DFT results

r²SCAN+rVV10 predicts that a short-circuited metal-ferroelectric-metal capacitor with (001)-oriented Pca21 Hf0.5Zr0.5O2 and RuAl(110) electrodes (8 cation planes thick, ordered alloy, CsCl-type RuAl strained to fit the film, abrupt single-domain model, polarization counted from cubic fluorite, with 1/2 O added for each outermost cation at its top interface, polarized toward the top interface, at the interface that the polarization points away from) (remark: not checked against measurements) has a number of contacts per unit area between film Zr and electrode Al atoms of 2.5 per nm², a shortest contact distance between film Zr and electrode Al atoms of 2.95 Å, an average Zr(film)–Al(electrode) bond length of 2.98 Å, a number of contacts per unit area between film Hf and electrode Al atoms of 5.0 per nm², a shortest contact distance between film Hf and electrode Al atoms of 3.07 Å and an average Hf(film)–Al(electrode) bond length of 3.23 Å.